{"compound": "AgScO2", "space_group": "P63/mmc", "system": "wavelength: 193", "method": "HSE06 with independent particles, at long wavelengths", "long-wavelength refractive index (HSE06-IPA)": 2.13, "zero-frequency IPA birefringence from the HSE06 band structure": 0.093}
{"compound": "ZrOS", "space_group": "P213", "system": "wavelength: 155", "method": "HSE06 with independent particles, at long wavelengths", "long-wavelength refractive index (HSE06-IPA)": 2.51, "zero-frequency IPA birefringence from the HSE06 band structure": 0.000}
{"compound": "Tl3MoF6", "space_group": "R-3", "system": "wavelength: 193", "method": "HSE06 with independent particles, at long wavelengths", "long-wavelength refractive index (HSE06-IPA)": 1.80, "zero-frequency IPA birefringence from the HSE06 band structure": 0.070}
{"compound": "MnAl3Si2As3Se", "space_group": "R3m", "system": "wavelength: 248", "method": "HSE06 with independent particles, at long wavelengths", "long-wavelength refractive index (HSE06-IPA)": 2.84, "zero-frequency IPA birefringence from the HSE06 band structure": 0.050}
{"compound": "pyrochlore Lu2Ti2O7", "system": "wavelength: 193", "method": "HSE06 with independent particles, at long wavelengths", "long-wavelength refractive index (HSE06-IPA)": 2.14, "zero-frequency IPA birefringence from the HSE06 band structure": 0.000}
{"compound": "LuSb3O6", "space_group": "Pc", "system": "wavelength: 193", "method": "HSE06 with independent particles, at long wavelengths", "long-wavelength refractive index (HSE06-IPA)": 2.19, "zero-frequency IPA birefringence from the HSE06 band structure": 0.113}
{"compound": "CaSmFeO4", "space_group": "Aem2", "system": "wavelength: 193", "method": "HSE06 with independent particles, at long wavelengths", "long-wavelength refractive index (HSE06-IPA)": 2.02, "zero-frequency IPA birefringence from the HSE06 band structure": 0.045}
{"compound": "Pb2CdMn2Se3Br4", "space_group": "C2/m", "system": "wavelength: 193", "method": "HSE06 with independent particles, at long wavelengths", "long-wavelength refractive index (HSE06-IPA)": 2.48, "zero-frequency IPA birefringence from the HSE06 band structure": 0.063}
{"compound": "MnFeTi2O6", "space_group": "R3", "system": "wavelength: 193", "method": "HSE06 with independent particles, at long wavelengths", "long-wavelength refractive index (HSE06-IPA)": 2.23, "zero-frequency IPA birefringence from the HSE06 band structure": 0.112}
{"compound": "PdO2", "space_group": "Pbcn", "system": "wavelength: 248", "method": "HSE06 with independent particles, at long wavelengths", "long-wavelength refractive index (HSE06-IPA)": 2.96, "zero-frequency IPA birefringence from the HSE06 band structure": 0.365}
{"compound": "NaTaO2", "space_group": "P-6m2", "system": "wavelength: 589", "method": "HSE06 with independent particles, at long wavelengths", "long-wavelength refractive index (HSE06-IPA)": 2.50, "zero-frequency IPA birefringence from the HSE06 band structure": 0.775}
{"compound": "LaCoO3", "space_group": "R-3c", "system": "wavelength: 193", "method": "HSE06 with independent particles, at long wavelengths", "long-wavelength refractive index (HSE06-IPA)": 2.35, "zero-frequency IPA birefringence from the HSE06 band structure": 0.028}